Q: What does DFT-r2SCAN give for HfRh3Ga2 [P-3m1]?
A: The real part of the dielectric function at 633 nm is 5.9 and the ε″(633 nm) is 15.

Task: estimate the r²SCAN+rVV10 result for Cs3Ag2SrBr9 [P-3m1].
Answer: real part of the dielectric function at 633 nm 0.19 and ε″(633 nm) 3.0

Q: What does DFT-r2SCAN give for SrPd3AgIn [P-6m2]?
A: The real part of the dielectric function at 633 nm is -6.3 and the ε″(633 nm) is 20.

Task: estimate the DFT-r2SCAN result for YScHf2N4 [Imma].
Answer: real part of the dielectric function at 633 nm -5.2 and ε″(633 nm) 0.86

Task: estimate the DFT-r2SCAN result for Ba2Au6ZnAl [R-3m].
Answer: real part of the dielectric function at 633 nm -5.9 and ε″(633 nm) 15

Task: estimate the DFT-r2SCAN result for ordered Ba0.5Ca0.5MgGe [P-3m1].
Answer: real part of the dielectric function at 633 nm 11 and ε″(633 nm) 20

Task: estimate the DFT-r2SCAN result for YAg2Au4Al [R-3m].
Answer: real part of the dielectric function at 633 nm -14 and ε″(633 nm) 19

Task: estimate the DFT-r2SCAN result for Ba2Pt2InSn3 [Cm].
Answer: real part of the dielectric function at 633 nm 1.7 and ε″(633 nm) 14

Q: What does DFT-r2SCAN give for SmOs4B4 [P4_2/n]?
A: The real part of the dielectric function at 633 nm is 15 and the ε″(633 nm) is 18.

Q: What does r²SCAN+rVV10 give for K8CaTe6 [I-42m]?
A: The real part of the dielectric function at 633 nm is 3.3 and the ε″(633 nm) is 0.08.

Task: estimate the DFT-r2SCAN result for YSc2Ni4Si4 [Immm].
Answer: real part of the dielectric function at 633 nm 6.2 and ε″(633 nm) 20

Q: What does DFT-r2SCAN give for Mg8PtZn2 [C2/m]?
A: The real part of the dielectric function at 633 nm is -25 and the ε″(633 nm) is 23.

Q: What does DFT-r2SCAN give for SrScPt2Al [I-4m2]?
A: The real part of the dielectric function at 633 nm is -0.46 and the ε″(633 nm) is 12.

Task: estimate the DFT-r2SCAN result for Mg4Pt2Cu [R-3m].
Answer: real part of the dielectric function at 633 nm -17 and ε″(633 nm) 15

Q: What does DFT-r2SCAN give for Ca2In8Bi [P4/mmm]?
A: The real part of the dielectric function at 633 nm is -21 and the ε″(633 nm) is 19.

Task: estimate the DFT-r2SCAN result for BaCaMgGa [F-43m].
Answer: real part of the dielectric function at 633 nm -5.9 and ε″(633 nm) 18

Task: estimate the DFT-r2SCAN result for Ti4ON3 [Pm-3m].
Answer: real part of the dielectric function at 633 nm -13 and ε″(633 nm) 3.5

Task: estimate the DFT-r2SCAN result for Li2IrPdN [P4/mmm].
Answer: real part of the dielectric function at 633 nm 1.4 and ε″(633 nm) 22

Q: What does DFT-r2SCAN give for PdPt2Zn3 [P4/mmm]?
A: The real part of the dielectric function at 633 nm is -5.4 and the ε″(633 nm) is 14.

Task: estimate the DFT-r2SCAN result for Ba3Mg9Ag2 [Immm].
Answer: real part of the dielectric function at 633 nm -12 and ε″(633 nm) 10

Q: What does DFT-r2SCAN give for Ba2Au5In3 [P-4m2]?
A: The real part of the dielectric function at 633 nm is -11 and the ε″(633 nm) is 17.

Q: What does DFT-r2SCAN give for TiNbVZn [P4mm]?
A: The real part of the dielectric function at 633 nm is 0.91 and the ε″(633 nm) is 23.

Task: estimate the DFT-r2SCAN result for TiPt12Sn3 [P4/mmm].
Answer: real part of the dielectric function at 633 nm 12 and ε″(633 nm) 38

Q: What does DFT-r2SCAN give for V6AuSb [Pm-3]?
A: The real part of the dielectric function at 633 nm is 5.2 and the ε″(633 nm) is 30.

Task: estimate the DFT-r2SCAN result for La3MgZn2 [P4/mmm].
Answer: real part of the dielectric function at 633 nm -5.8 and ε″(633 nm) 21

Q: What does DFT-r2SCAN give for Zr4IrBi2 [I4/mcm]?
A: The real part of the dielectric function at 633 nm is 6.4 and the ε″(633 nm) is 20.

Task: estimate the DFT-r2SCAN result for SrAg10Al2 [Fmmm].
Answer: real part of the dielectric function at 633 nm -19 and ε″(633 nm) 12

Task: estimate the DFT-r2SCAN result for Sc2MgRh4Ga [R-3m].
Answer: real part of the dielectric function at 633 nm -5.0 and ε″(633 nm) 16

Q: What does r²SCAN+rVV10 give for Sr2SnSb4 [P-4m2]?
A: The real part of the dielectric function at 633 nm is 4.3 and the ε″(633 nm) is 9.2.

Task: estimate the DFT-r2SCAN result for La3Ir8In [R3m].
Answer: real part of the dielectric function at 633 nm -12 and ε″(633 nm) 32

Q: What does DFT-r2SCAN give for Y2AuZn [Pm]?
A: The real part of the dielectric function at 633 nm is -7.3 and the ε″(633 nm) is 14.

Task: estimate the DFT-r2SCAN result for FeNp2N3 [Immm].
Answer: real part of the dielectric function at 633 nm 2.7 and ε″(633 nm) 8.9